Simulation summary

crystal & space group & system & method & result \\
\hline
BN & F-43m & Sb on B's site & DFT-HSE06 & distance from the Sb atom to its nearest neighbour, N (charge +2) 1.85 Å; displacement of the Sb atom from the lattice site (charge +2) 0.01 Å; distance from the Sb atom to its nearest neighbour, N (charge +1) 1.89 Å; displacement of the Sb atom from the lattice site (charge +1) 0.17 Å; distance from the Sb atom to its nearest neighbour, N (charge 0) 1.91 Å; displacement of the Sb atom from the lattice site (charge 0) 0.29 Å \\
aluminium nitride (AlN) & - & Sb$_{\mathrm{Al}}$ & DFT-r2SCAN & distance from the Sb atom to its nearest neighbour, N (charge 0) 2.08 Å; displacement of the Sb atom from the lattice site (charge 0) 0.04 Å; distance from the Sb atom to its nearest neighbour, N (charge -1) 2.12 Å; displacement of the Sb atom from the lattice site (charge -1) 0.26 Å; distance from the Sb atom to its nearest neighbour, N (charge -2) 2.16 Å; displacement of the Sb atom from the lattice site (charge -2) 0.43 Å \\
Al7BN8 & Cm & Sb on Al's site, an ordered alloy, on the 4b site with 4 N neighbours at a mean 1.90 Å & DFT-HSE06 & distance from the Sb atom to its nearest neighbour, N (charge -2) 2.13 Å; displacement of the Sb atom from the lattice site (charge -2) 0.37 Å; distance from the Sb atom to its nearest neighbour, N (charge -3) 2.20 Å; displacement of the Sb atom from the lattice site (charge -3) 0.45 Å \\
ordered In$_{0.125}$Al$_{0.875}$N & Cm & Sb$_{\mathrm{Al}}$, an ordered alloy, on the 2a site with 4 N neighbours at a mean 1.91 Å & DD-RSH-CAM & distance from the Sb atom to its nearest neighbour, N (charge -1) 2.12 Å; displacement of the Sb atom from the lattice site (charge -1) 0.31 Å; distance from the Sb atom to its nearest neighbour, N (charge -2) 2.25 Å; displacement of the Sb atom from the lattice site (charge -2) 0.36 Å \\
beta-trisilicon tetranitride & P6$_3$/m & Sb$_{\mathrm{Si}}$ & DD-RSH-CAM & distance from the Sb atom to its nearest neighbour, N (charge +1) 1.91 Å; displacement of the Sb atom from the lattice site (charge +1) 0.08 Å; distance from the Sb atom to its nearest neighbour, N (charge -1) 2.02 Å; displacement of the Sb atom from the lattice site (charge -1) 1.67 Å; distance from the Sb atom to its nearest neighbour, N (charge -2) 2.05 Å; displacement of the Sb atom from the lattice site (charge -2) 1.85 Å \\
gallium mononitride (GaN) & - & Sb$_{\mathrm{Ga}}$ & DFT-r2SCAN & distance from the Sb atom to its nearest neighbour, N (charge +1) 2.08 Å; displacement of the Sb atom from the lattice site (charge +1) 0.02 Å; distance from the Sb atom to its nearest neighbour, N (charge 0) 2.10 Å; displacement of the Sb atom from the lattice site (charge 0) 0.08 Å \\